Computed values

HZO in Pc, No. 7, lanthanum-for-hafnium substitution, polar orthorhombic phase, Hf and Zr in alternate (001) planes, charge +2, spin 3/2, about C1 symmetry, nucleus: Zr with 7 O at 2.03 to 2.28 Å, 7.65 Å from the atom with the most spin by PBEsol on HSE06 geometries (remark: a lower, rearranged state exists; the defect's images may have set the spin's place; the isotropic part lacks core polarization) => axial ⁹¹Zr hyperfine coupling b (A∥ = a + 2b) -1.94 MHz
gaseous TiCp(NH2)⁻, doublet, anion of: amido(cyclopentadienyl)titanium by ωB97X-D3(BJ) (remark: a ground state's spin is unsure; more diffuse functions might bind the anion more; the ion is at best metastable) => Hirshfeld charge on the Ti atom -0.19 e, Hirshfeld charge on the cyclopentadienyl ligand -0.44 e, Hirshfeld charge on the amido ligand -0.36 e, Hirshfeld spin population on the Ti atom 1.05, Hirshfeld spin population on the cyclopentadienyl ligand 0.01, Hirshfeld spin population on the amido ligand -0.05
hafnium diantimonide in Pnnm, No. 58, r2SCAN-relaxed structure, c < a < b by hybrid DFT (HSE06) => mean Fermi velocity 4.73 ×10⁵ m/s
beryllium–neon neutral-atom pair in isolation, lab energies for Be on stationary Ne, classical scattering off the repulsive wall of the lowest electronic state found by scalar-relativistic r2SCAN (remark: not checked against measurements) => nuclear stopping cross section (at 145 eV) 76.5 eV Å², nuclear stopping cross section (at 434 eV) 112 eV Å², nuclear stopping cross section (at 1447 eV) 123 eV Å², nuclear stopping cross section (at 4340 eV) 116 eV Å²
inelastic electron–CH2FCH2F collision yielding the cation CH2F⁺ and the anion CH2F⁻ in the gas phase, parent molecule: 1,2-difluoroethane by B2GP-PLYP-D3(BJ)//ωB97X-D3(BJ) (remark: not checked against measurements) => thermochemical threshold energy at 0 K 12.75 eV
the reaction Al(CH3CH(CH2)CH3)3* + ScBr3* → Al(CH3CH(CH2)CH3)3Br* + ScBr2* on Al/Sc-terminated Al3Sc(111) by RPBE//rev-vdW-DF2 (remark: no saddle was found on the path; the top lies below the separated reactants or products) => energy of the proposed path's top above the separately adsorbed reactants 1.00 eV
wurtzite GaN with Sc on 41.7% of the cation sites, (0001) film at -2% biaxial strain, one quasi-random Ga28Sc20N48 cell, lowest unconstrained path found for polarization reversal in 48 formula units by r2SCAN+rVV10 => volume per cation site (at the transition state) 25.15 Å³, c/a ratio (at the transition state) 1.667, computed band gap (at the transition state) 2.94 eV
nitrogen vacancy (V_N) in the vicinity of the SiO2/GaN(1-100) interface, 0.6 Å into the GaN from interface 2, at a site bonded to 3 Ga + 1 Si, Fermi level at the VBM of GaN, against N2 molecules by HISS (remark: one site in one model; not checked against measurements) => formation energy (charge -1) 7.94 eV
gas-phase reaction GeH3(NEtMe) → GeH3(NHMe) + C2H4 by PBE0-D3(BJ) => magnitude of the transition state's imaginary frequency 1014 cm-1, C-H distance in the transition state (breaking bond) 1.732 Å, N-C distance in the transition state (breaking bond) 1.565 Å, N-H distance in the transition state (forming bond) 1.139 Å
clean Cu(111) surface, reaction [C2F3O2]* + Hf(NMe2)4 → NMe2* + [C2F3O2]Hf(NMe2)3* (Hf(NMe2)4 = tetrakis(dimethylamido)hafnium) at a full inhibitor layer of CF3COOH (bound by CF3COOH → C2O2F3* + ½ H2; 6.1 per nm²), slab cell with a surface area of 1.48 nm² by rev-vdW-DF2//r2SCAN+rVV10 (remark: not checked against measurements; a lower path may exist; from a constrained structure, not a true saddle; the adsorbed precursor is ionized, so this holds only at about one per cell) => activation barrier (from the adsorbed state) 5.40 eV
bare Ru(0001) surface, ordered monolayer of the carboxylic acid C7H6O2 (R-COOH → RCOO* + ½ H2, R = phenyl), 2-molecule cell, 4.54 molecules/nm² by rev-vdW-DF2 => mean number of bonds to the surface 2 per molecule, mean bond length from the molecule's O to the surface's Ru 2.08 Å
the reaction cyclo[C(CH3)CH2CH2CHCH]* → MeCpH* + H* on Rh(211), MeCpH: 1-methylcyclopentadiene by RPBE//rev-vdW-DF2 (remark: not checked against measurements) => reaction energy (each species adsorbed separately) -0.34 eV
amorphous SiO2 with a methylated surface, used as a model of SiOCH, having 2.8 Si-CH3 and 1.4 OH per square nanometer, full inhibitor layer of trichloro(propyl)silane (bound by Si(nPr)Cl3 + H* → SiC3H7Cl2* + HCl), 0.7 molecules per nm² in a 1.45 nm² surface cell by r2SCAN+rVV10 (remark: another form might fill its gaps; one patch of a glass that a learned potential made; the slab may have a lower form; this layer may not form) => fraction of the surface covered by the molecules' van der Waals spheres 0.27, diameter of the widest opening 8.5 Å, mean height of the molecules' top atoms above the surface 2.6 Å
carbon–argon neutral-atom pair in isolation, most stable electronic state found, E = 0 for the dissociated atoms by scalar-relativistic Hartree-Fock (remark: not checked against measurements) => interaction energy (1.4 Å apart) 5.547 eV, interaction energy (1.5 Å apart) 4.053 eV, interaction energy (1.6 Å apart) 3.042 eV, interaction energy (1.8 Å apart) 1.770 eV, interaction energy (2 Å apart) 1.022 eV, interaction energy (2.2 Å apart) 0.574 eV
gas-phase dissociative electron attachment e⁻ + 1,3-C4F6 → CF2CFCCF2 + F⁻, parent molecule: hexafluoro-1,3-butadiene by PBE0-D3(BJ)//ωB97X-D3(BJ) (remark: not checked against measurements) => thermochemical threshold energy at 0 K 1.22 eV
thermal ALD of Ir on Ir(111) from IrH(CO)4, then H2O2, doses: 10 Pa for 2 s then 100 Pa for 10 s, with 5 s purges by a mean-field microkinetic model on rev-vdW-DF2 (worse than guessing on published processes) (remark: this model missed its lab check; the model has no sink for the precursor's carbon, so any that stays limits growth; unlimited, CVD-like growth from an endless supply of gas; the outcome rests on a by-product's vapour pressure, which is very unsure) => net Ir growth per cycle (400 °C) 120000 atoms/nm²
non-crystalline InGaZnO4, In atom (bonded to 6 O; 3.73 Å from the defect) at interstitial H (charge +1; as a hydroxyl; nearest metals In at 2.6 Å, In at 2.6 Å, In at 2.8 Å, Ga at 3.3 Å and In at 3.3 Å) by LAK on r2SCAN geometries (remark: such values missed their lab check, which had only other elements; a learned potential made the glass) => quadrupole coupling C_Q of ¹¹⁵In 65 MHz
bare NiAl(110), P atom (bonded to 3 Cl, and to Ni of the surface) of intact adsorbed PCl3, coverage 1.08 per nm² by r2SCAN+rVV10 (remark: at best metastable, as a reacted form is lower) => shortest bond length P-Cl 2.06 Å, longest bond length P-Cl 2.08 Å, bond length P-Ni (to the surface) 2.10 Å, height above the adsorbate-free surface's top heavy atom 2.2 Å
a-Al2O3 on a-In3GaZn2O8, In atom (bonded to 4 O at 2.14 to 2.29 Å and 1 Zn at 2.60 Å; 2.2 Å from the defect's centre; 4.6 Å into the amorphous In3GaZn2O8 from the interface) at an O vacancy (charge 0; 2.8 Å into the amorphous In3GaZn2O8 from the interface) in a stack by PBEsol ΔSCF on HSE06 geometries (remark: atoms' shifts narrowly missed their lab check; one small model of the interface; includes a wider rearrangement of the stack) => core-level In 3d binding-energy shift (relative to the mean line inside the amorphous In3GaZn2O8 without the defect) -0.55 eV, initial-state part of the In 3d shift (relative to the mean line inside the amorphous In3GaZn2O8 without the defect) -0.12 eV, final-state (screening) part of the In 3d shift (relative to the mean line inside the amorphous In3GaZn2O8 without the defect) -0.43 eV
lone W adatom on the bare (010) face of NiSi (space group No. 62 in the Pnma setting, b shortest) by RPBE (remark: the same calculation in r2SCAN+rVV10 missed its lab check on metal adatoms; the thin slab distorts; the surface is metastable, as it has a lower form) => adsorption energy from the free atom (negative if bound) -6.327 eV
initially clean Ge(100)-p(2×2) with buckled dimers after adsorption of 4.7 HF molecules per nm², A = 1.28 nm² per surface cell by r2SCAN+rVV10 (remark: a rebuilt layer, which a real surface needn't reach; this method missed its lab check on level shifts) => shift of the vacuum level from the unmodified surface (against the potential deep in the slab) 0.47 eV
monoclinic hafnium oxide, ruthenium-for-hafnium substitution by DD-RSH-CAM (remark: not converged with the cell's size; less sure for a partly filled d or f shell; the carriers may be the host's own; a charge may not be stable) => transition level above valence band (+3/+1) 0.69 eV, transition level below conduction band (+3/+1) 6.09 eV
TiO2 in the rutile structure, (100) film strained 25% of the way to the lattice of SnO2, space group Pnn2 by DFT (LDA) (remark: not checked against measurements) => strain energy relative to the stress-free cell 24.4 meV per formula unit, mean in-plane stress (positive if tensile) 6.1 GPa, strain imposed on the film's plane through the basal lattice constant (positive if tensile) 0.95 %, strain imposed on the film's plane through lattice constant c (positive if tensile) 2.34 %
electron-induced loss of a singly charged fluorine cation from gas-phase GeH2FCl leaving neutral GeH2Cl and 2 free electrons by ωB97M-V//ωB97X-D3(BJ) (remark: not checked against measurements) => thermochemical threshold energy at 0 K 22.78 eV